DFT results

cleavage of the PCl2–H bond in gas-phase PHCl2 was studied in CCSD(T)//ωB97X-D3(BJ) (remark: not checked against measurements), where its bond dissociation energy at 0 K equals 3.06 eV.